Li2SnN2 (space group No. 164) by DFT (r2SCAN) → compression modulus 127 GPa
NaInO2 (space group R-3m) by DFT (r2SCAN) → compression modulus 105 GPa
Mn2CoAl (space group No. 225) by DFT (r2SCAN) → compression modulus 129 GPa
ScZrBi (space group No. 139) by DFT (r2SCAN) → compression modulus 80 GPa
Li2ZnMnF6 (space group No. 148) by DFT (r2SCAN) → compression modulus 80 GPa
3R-lithium titanium disulfide (space group No. 166) by r2SCAN+rVV10 → compression modulus 64 GPa
Cu2CdSnTe2Se2 (space group C2) by r2SCAN+rVV10 → compression modulus 57 GPa
Hg2CdSeS2 (space group No. 44) by r2SCAN+rVV10 → compression modulus 59 GPa
ZnCo2S4 (space group Fd-3m) by DFT (r2SCAN) → compression modulus 117 GPa
ZrTi3In2N2 (space group P3m1) by DFT (r2SCAN) → compression modulus 148 GPa
ordered Ga0.5Al0.5Sb (space group No. 160) by r2SCAN+rVV10 → compression modulus 57 GPa
NaBaSn2 (space group No. 38) by r2SCAN+rVV10 → compression modulus 27 GPa
Rh3Te2 (space group No. 63) by DFT (r2SCAN) → compression modulus 162 GPa
Cu3TaSe2S2 (space group Cmm2) by DFT (r2SCAN) → compression modulus 41 GPa
CsBaBi2 (space group No. 12) by DFT (r2SCAN) → compression modulus 17 GPa
Ca3Al2As4 (space group No. 15) by r2SCAN+rVV10 → compression modulus 56 GPa